| formula | space group | functional | bulk modulus [GPa] |
|---|---|---|---|
| CaCuBi | #186 | r2SCAN meta-GGA | 44 |